Q: What does transition-state theory on rev-vdW-DF2//r²SCAN+rVV10 give for tetrakis(ethylmethylamido)hafnium adsorbed on Si(100)-(2×1) surface with one OH and one H per dimer and all OH groups aligned on one side of the row (1.18 nm² surface unit cell) (remark: not checked against measurements; crowded by its periodic images)?
A: The k$_{B}$ T² d ln k$_{des}$/dT for molecular desorption at 250 °C is 1.06 eV, the log10(k$_{des}$/s⁻¹) for molecular desorption at 150 °C is 9.5 and the log10(k$_{des}$/s⁻¹) for molecular desorption at 250 °C is 11.9.